Calculated properties

According to collision-limit rate theory on PW6B95-D3(BJ)//ωB97X-D3(BJ), the gas-phase ligand exchange ScCp2Cl + AlCl3 → ScCpCl2 + AlCpCl2 (remark: not checked against measurements; no saddle was found, and the real rate may be far lower; the pair may be trapped as a complex) has a base-10 logarithm of an upper limit to the limiting high-pressure rate constant k∞ in cm³ molecule⁻¹ s⁻¹ at 100 °C of -14.5, a base-10 logarithm of an upper limit to the limiting high-pressure rate constant k∞ in cm³ molecule⁻¹ s⁻¹ at 200 °C of -13.1, a base-10 logarithm of an upper limit to the limiting high-pressure rate constant k∞ in cm³ molecule⁻¹ s⁻¹ at 300 °C of -12.2 and a base-10 logarithm of an upper limit to the limiting high-pressure rate constant k∞ in cm³ molecule⁻¹ s⁻¹ at 400 °C of -11.5.
According to r2SCAN+rVV10//rev-vdW-DF2, Si3H8* → SiH3SiH2SiH2* + H* on the Si-terminated NbSi2(10-12) surface with 3.9 N(CH3)2/nm² preadsorbed (cell cross-section 1.53 nm^2) (remark: the same calculation in rev-vdW-DF2 missed its lab check on clean surfaces' barriers; an adsorbed state may be short-lived; it may split as it lands; the surface itself rearranges; the layer rearranges into a higher form than its reference, and a lower one may exist; the top lies below the separated reactants or products) has a reaction barrier measured from the adsorbed reactant of -0.07 eV.
At the r2SCAN+rVV10 level, a freestanding (001)-oriented antipolar Pbca ZrO2 thin film with a thickness of 6 cation layers (indexed in a 10.1 × 5.3 × 5.1 Å basis, double-sided HF adsorption, 2 per side per 53 Å² cell) (remark: not checked against measurements) shows a specific surface energy (mean of both faces, relative to the crystal and free HF at 0 K) of 0.29 J/m2, a total energy referenced to the bulk monoclinic (P21/c) crystal and isolated HF molecules at T = 0 K of 99.8 meV per cation and an energy of the uncleaved crystal above the bulk monoclinic phase (space group P21/c) of 21.0 meV per cation.
According to DFT-PBEsol, atomic sulfur adsorbed on the (0001) surface of Ru (space group #194) (unreconstructed vicinal (01-19), alternating A and B steps, mean terrace width 10.5 Å, S in the fcc hollow at the A step (close-packed, square microfacet), one per 8.1 Å of step, bonded to 1 step-foot and 2 terrace Ru) (remark: not checked against measurements; on a coarse k-mesh; may be a saddle) has an energy relative to the most stable step site of 0.53 eV.